MgVO$_{3}$ in Cmcm, no. 63, +2.4% biaxial strain parallel to (100), zero out-of-plane strain / HSE06 / theoretical bandgap energy 4.0 eV